DFT results

DFT (r2SCAN) run on Ga7AlAsSb7 in R3m, Sb_Ga^× center (site 6 of 7), 48-atom supercell, referenced to the pure elements finished: formation energy E_f = 2.2 eV
r2SCAN-L run on V6MnCo in P4/mmm, neutral H interstitial, 32-atom cell, from the pure elements (remark: doubtful: it includes the strain energy of another functional's geometry) finished: formation energy E_f = 0.2 eV
HSE06+D3(BJ) run on ordered PtSe1.5Te0.5, v_Pt^× center (next to 5 Se and 1 Te) in a sheet, 24-atom supercell, referenced to the pure elements (remark: doubtful: it includes the strain energy of another functional's geometry) finished: formation energy E_f = 3.3 eV
SevenNet-l3i5 (machine-learned potential) run on Pd5AuAg2 in Pbam, Au_Pd^× center (site 1 of 3), 32-atom supercell, referenced to the pure elements finished: formation energy E_f = -0.2 eV
DFT (r2SCAN) run on CaCoTeO6 in P312, v_O^× center, 27-atom supercell, referenced to the pure elements finished: formation energy E_f = 1.8 eV
vdW-DF2 run on Cu2MnSiSe4 in I-42m, Li_i^× center, 32-atom supercell, referenced to the pure elements (remark: doubtful: it includes the strain energy of another functional's geometry) finished: formation energy E_f = -0.3 eV
r2SCAN+D3(BJ) run on Sb2SSeTe in P1, v_Se^× center (site 1 of 3), 30-atom supercell, referenced to the pure elements finished: formation energy E_f = 1.1 eV
hybrid DFT (HSE06) run on La2Ir2Ni in C2/m, v_Ir^× center, 30-atom supercell, referenced to the pure elements (remark: doubtful: it includes the strain energy of another functional's geometry) finished: formation energy E_f = 2.0 eV
PET-OMAD-S (machine-learned potential) run on NbWSi3C5 in P3m1, v_Si^× center (site 3 of 3), 40-atom supercell, referenced to the pure elements finished: formation energy E_f = 6.4 eV
DFT (LDA) run on Ti2V5W5 in P3m1, W_Ti^× center (14-fold site), 36-atom supercell, referenced to the pure elements (remark: doubtful: it includes the strain energy of another functional's geometry) finished: formation energy E_f = -0.2 eV
DFT-PBEsol run on In2Ga4N5As in P3, neutral In vacancy (4-fold site), 36-atom cell, from the pure elements finished: formation energy E_f = 6.1 eV
DFT-PBEsol run on In5Ga2PSb6 in Cm, v_Ga^× center (site 1 of 2), 42-atom supercell, referenced to the pure elements finished: formation energy E_f = 2.2 eV
DFT (r2SCAN) run on LaY2Al9 in C2/m, v_Al^× center (site 1 of 3), 36-atom supercell, referenced to the pure elements finished: formation energy E_f = 1.6 eV
hybrid DFT (HSE06) run on MgHgZn2Te4 in P3m1, neutral Zn vacancy (site 1 of 2), 32-atom cell, from the pure elements (remark: doubtful: it includes the strain energy of another functional's geometry) finished: formation energy E_f = 3.1 eV
DFT-PBEsol run on Ti12InSn3 in Pmmm, v_Sn^× center (site 1 of 2), 32-atom supercell, referenced to the pure elements finished: formation energy E_f = 4.4 eV
r2SCAN+D3(BJ)-ATM run on ordered AlAs0.4Sb0.6 in R3m, As_Sb^× center (site 2 of 3), 40-atom supercell, referenced to the pure elements finished: formation energy E_f = -0.7 eV
SOGGA run on Zr2Pt3NiSi4 in P-4m2, v_Pt^× center (5-fold site), 40-atom supercell, referenced to the pure elements (remark: doubtful: it includes the strain energy of another functional's geometry) finished: formation energy E_f = 3.6 eV
r2SCAN-L run on CuGeAsTe in R3m, v_Ge^× center, 28-atom supercell, referenced to the pure elements (remark: doubtful: it includes the strain energy of another functional's geometry) finished: formation energy E_f = 0.7 eV
DFT (r2SCAN) run on Ti3AgCu4 in Pmm2, neutral Ag vacancy, 32-atom cell, from the pure elements finished: formation energy E_f = 1.0 eV
DFT-PBEsol run on Pt2Ni12Si7 in P-6, neutral Pt vacancy (site 2 of 2), 42-atom cell, from the pure elements finished: formation energy E_f = 1.3 eV
DFT (r2SCAN) run on NbMo4SSe9, neutral Nb-on-Mo antisite (next to 6 Se) in a sheet, 30-atom cell, from the pure elements finished: formation energy E_f = -0.6 eV
DFT (r2SCAN) run on In5GaP4Sb2 in C222, v_In^× center (site 1 of 3), 24-atom supercell, referenced to the pure elements (remark: doubtful) finished: formation energy E_f = 2.8 eV
hybrid DFT (HSE06) run on In7GaAs5Sb3 in Pm, As_Sb^× center (site 2 of 3), 32-atom supercell, referenced to the pure elements (remark: doubtful: it includes the strain energy of another functional's geometry) finished: formation energy E_f = -0.3 eV
DFT-PBEsol run on Mg2Tl in P31m, neutral H interstitial, 54-atom cell, Mg-rich finished: formation energy E_f = 0.2 eV